Simulation summary

With PET-OMAD-S (machine-learned potential), we obtain for NbP (space group P-6m2) an elastic constant C44 of 170.1 GPa.
Calculations on Ru₂N (space group P4₂/mnm) with rSCAN yield a calculated band gap of 0.00 eV.